With DFT (r2SCAN), we obtain for BaPd4SbAs2 in P4/mmm an unscreened Drude ħω_p of 4.54 eV, a minimum Drude plasma frequency over polarization directions of 3.87 eV, a lowest plasmon frequency of 13.25 eV, a plasmonic figure of merit −ε′/ε″ at 633 nm of 0.71, a fraction of incident sunlight absorbed by an opaque specimen of 43 % and a luminous transmittance of a 10 nm thick film of 45 %.
With DFT (r2SCAN), we obtain for Mg3Ag7Ga2 in I4/mmm, tetragonal an unscreened Drude ħω_p of 7.32 eV, a lowest plasmon frequency of 9.33 eV, a plasmonic figure of merit −ε′/ε″ at 633 nm of 1.1, a fraction of incident sunlight absorbed by an opaque specimen of 21 %, a luminous transmittance of a 10 nm thick film of 28 % and an energy width ΔE of the hyperbolic window of 0.00 eV.
With r2SCAN+rVV10, we obtain for KIrCl6 in F-43m an unscreened Drude ħω_p of 1.42 eV, a lowest plasmon frequency of 0.67 eV, an energy width of the transparent range above the plasmon of 0.00 eV, a fraction of incident sunlight absorbed by an opaque specimen of 86 %, a luminous transmittance of a 10 nm thick film of 95 % and an interband ε_2 averaged over 800–2500 nm of 2.7.
With DFT (r2SCAN), we obtain for Mg4RhPt2 in R-3m, rhombohedral an unscreened Drude ħω_p of 4.51 eV, a minimum Drude plasma frequency over polarization directions of 4.43 eV, a lowest plasmon frequency of 7.03 eV, a plasmonic figure of merit −ε′/ε″ at 633 nm of 0.51, a fraction of incident sunlight absorbed by an opaque specimen of 33 % and a luminous transmittance of a 10 nm thick film of 29 %.